Computed values

Q: What does r2SCAN+rVV10 give for rhombohedral Rb3Bi3UTe8 [R-3m]?
A: The average net Bader charge per Rb atom is 0.78 e, the average net Bader charge per Bi atom is 0.90 e, the average net Bader charge per U atom is 1.80 e and the average net Bader charge per Te atom is -0.86 e.

Task: estimate the r2SCAN+rVV10 result for monoclinic C6H2Cl3I [P2_1/c].
Answer: average net Bader charge per C atom 0.04 e, average net Bader charge per H atom 0.11 e, average net Bader charge per I atom 0.22 e and average net Bader charge per Cl atom -0.22 e

Task: estimate the DFT-r2SCAN result for tetragonal CaLa2Sn [P4/mmm].
Answer: average net Bader charge per Ca atom 1.14 e, average net Bader charge per La atom 0.48 e and average net Bader charge per Sn atom -2.11 e

Q: What does r2SCAN+rVV10 give for U2H2Br3Cl [P3m1]?
A: The average net Bader charge per U atom is 1.93 e, the average net Bader charge per H atom is -0.60 e, the average net Bader charge per Br atom is -0.65 e and the average net Bader charge per Cl atom is -0.71 e.

Q: What does r2SCAN+rVV10 give for C6H4BrNO [P21/c]?
A: The average net Bader charge per C atom is 0.35 e, the average net Bader charge per H atom is 0.12 e, the average net Bader charge per O atom is -1.17 e, the average net Bader charge per N atom is -1.30 e and the average net Bader charge per Br atom is -0.10 e.

Task: estimate the DFT-r2SCAN result for monoclinic BiAmO3 [C2/m].
Answer: average net Bader charge per Bi atom 1.80 e, average net Bader charge per Am atom 2.09 e and average net Bader charge per O atom -1.30 e

Task: estimate the DFT-r2SCAN result for monoclinic KLiSi2O5 [P2_1].
Answer: average net Bader charge per K atom 0.88 e, average net Bader charge per Li atom 0.90 e, average net Bader charge per Si atom 3.32 e and average net Bader charge per O atom -1.69 e

Task: estimate the r2SCAN+U result for triclinic Co3Fe4(PO4)6 [P-1].
Answer: average net Bader charge per Co atom 1.49 e, average net Bader charge per Fe atom 2.04 e, average net Bader charge per P atom 3.89 e and average net Bader charge per O atom -1.50 e

Q: What does DFT-r2SCAN give for MgAgAs-type HoAuSn?
A: The average net Bader charge per Ho atom is 1.68 e, the average net Bader charge per Au atom is -1.53 e and the average net Bader charge per Sn atom is -0.15 e.

Task: estimate the DFT-r2SCAN result for orthorhombic Hf2PdPt [Pmn2_1].
Answer: average net Bader charge per Hf atom 1.75 e, average net Bader charge per Pd atom -1.45 e and average net Bader charge per Pt atom -2.06 e

Q: What does r2SCAN+rVV10 give for rhombohedral ordered Ba0.25Sr0.75I2 [R-3m]?
A: The average net Bader charge per Ba atom is 1.50 e, the average net Bader charge per Sr atom is 1.55 e and the average net Bader charge per I atom is -0.77 e.

Task: estimate the r2SCAN+U result for Rb2TlNpBr6 [P21/c].
Answer: average net Bader charge per Rb atom 0.87 e, average net Bader charge per Tl atom 0.70 e, average net Bader charge per Np atom 1.99 e and average net Bader charge per Br atom -0.74 e

Task: estimate the r2SCAN+rVV10 result for triclinic K2Sb2Te3S [P1].
Answer: average net Bader charge per K atom 0.80 e, average net Bader charge per Sb atom 0.71 e, average net Bader charge per Te atom -0.67 e and average net Bader charge per S atom -1.00 e

Task: estimate the DFT-r2SCAN result for tetragonal Y5Ga2Te [I4/mcm].
Answer: average net Bader charge per Y atom 1.28 e, average net Bader charge per Ga atom -2.14 e and average net Bader charge per Te atom -1.89 e

Task: estimate the DFT-r2SCAN result for monoclinic VCr3As4 [P2/m].
Answer: average net Bader charge per V atom 1.13 e, average net Bader charge per Cr atom 0.97 e and average net Bader charge per As atom -1.01 e

Task: estimate the DFT-r2SCAN result for tetragonal SrYZn2 [P4/mmm].
Answer: average net Bader charge per Sr atom 1.21 e, average net Bader charge per Y atom 1.47 e and average net Bader charge per Zn atom -1.34 e

Task: estimate the DFT-r2SCAN result for monoclinic ScPdP [P2_1/m].
Answer: average net Bader charge per Sc atom 1.63 e, average net Bader charge per Pd atom -0.49 e and average net Bader charge per P atom -1.14 e

Task: estimate the DFT-r2SCAN result for tetragonal CuAgGa4 [P4/mmm].
Answer: average net Bader charge per Cu atom -0.49 e, average net Bader charge per Ag atom -0.51 e and average net Bader charge per Ga atom 0.25 e

Task: estimate the DFT-r2SCAN result for tetragonal Ca2Lu2Sn2O [I4/mmm].
Answer: average net Bader charge per Ca atom 1.40 e, average net Bader charge per Lu atom 1.58 e, average net Bader charge per Sn atom -2.21 e and average net Bader charge per O atom -1.52 e

Task: estimate the DFT-r2SCAN result for cristobalite-He II (HeSiO2).
Answer: average net Bader charge per He atom -0.01 e, average net Bader charge per Si atom 3.38 e and average net Bader charge per O atom -1.68 e

Q: What does DFT-r2SCAN give for tetragonal Ba3Lu2O5S [P4/mmm]?
A: The average net Bader charge per Ba atom is 1.51 e, the average net Bader charge per Lu atom is 2.11 e, the average net Bader charge per O atom is -1.45 e and the average net Bader charge per S atom is -1.49 e.

Q: What does r2SCAN+rVV10 give for monoclinic Cs2TeS4 [C2/m]?
A: The average net Bader charge per Cs atom is 0.81 e, the average net Bader charge per Te atom is 0.50 e and the average net Bader charge per S atom is -0.53 e.

Task: estimate the DFT-r2SCAN result for cubic LiScNiGe [F-43m].
Answer: average net Bader charge per Li atom 0.83 e, average net Bader charge per Sc atom 1.41 e, average net Bader charge per Ni atom -1.01 e and average net Bader charge per Ge atom -1.23 e

Q: What does DFT-r2SCAN give for orthorhombic Ti2Cu [Cmcm]?
A: The average net Bader charge per Ti atom is 0.56 e and the average net Bader charge per Cu atom is -1.12 e.

Task: estimate the DFT-r2SCAN result for Lu3Ru2Hg [P4/mmm].
Answer: average net Bader charge per Lu atom 1.46 e, average net Bader charge per Ru atom -1.64 e and average net Bader charge per Hg atom -1.10 e

Q: What does DFT-r2SCAN give for Th2Zn17-type Sm2Zn17?
A: The average net Bader charge per Sm atom is 1.45 e and the average net Bader charge per Zn atom is -0.17 e.

Q: What does DFT-r2SCAN give for hexagonal Rh3Sn [P6_3/mmc]?
A: The average net Bader charge per Rh atom is -0.29 e and the average net Bader charge per Sn atom is 0.88 e.

Task: estimate the DFT-r2SCAN result for rhombohedral Cu3MoO3F3 [R3].
Answer: average net Bader charge per Cu atom 0.91 e, average net Bader charge per Mo atom 2.69 e, average net Bader charge per O atom -1.06 e and average net Bader charge per F atom -0.74 e

Task: estimate the DFT-r2SCAN result for monoclinic Au5Al2 [C2/c].
Answer: average net Bader charge per Au atom -0.80 e and average net Bader charge per Al atom 1.99 e

Q: What does DFT-r2SCAN give for monoclinic Co2Ni5Cu2 [C2/m]?
A: The average net Bader charge per Co atom is 0.18 e, the average net Bader charge per Ni atom is -0.07 e and the average net Bader charge per Cu atom is 0.00 e.

Q: What does DFT-r2SCAN give for Ge2Nb2O7 [P21]?
A: The average net Bader charge per Ge atom is 1.39 e, the average net Bader charge per Nb atom is 2.84 e and the average net Bader charge per O atom is -1.21 e.

Task: estimate the DFT-r2SCAN result for tetragonal Sc3Rh5B2 [P4/mbm].
Answer: average net Bader charge per Sc atom 1.61 e, average net Bader charge per Rh atom -0.93 e and average net Bader charge per B atom -0.10 e